DFT results

Calculations on Ga2MgMnO6 (R3) with r2SCAN + spin-orbit coupling yield a local orbital moment on Mn with [−0.64 0.26 1] as the spin quantisation axis of -0.014 μ_B and a local orbital moment on Mn with [0.05 1 −0.07] as the spin quantisation axis of -0.013 μ_B.
Calculations on Pd9TiV2 (P4/mmm) with r2SCAN + spin-orbit coupling yield an orbital magnetic moment of vanadium with spins along c of -0.004 μ_B and an orbital moment μL of V for spins parallel to the a axis of 0.000 μ_B.
With r2SCAN + spin-orbit coupling, we obtain for Zr2Fe2Co2GaAl (P-4m2) an orbital moment μL of Fe for spins parallel to the a axis of 0.049 μ_B.
With r2SCAN + spin-orbit coupling, we obtain for Hf2Zr6Fe (P-62m) an orbital magnetic moment of iron with spins along c of 0.019 μ_B and an orbital moment μL of Fe for spins parallel to the a axis of 0.019 μ_B.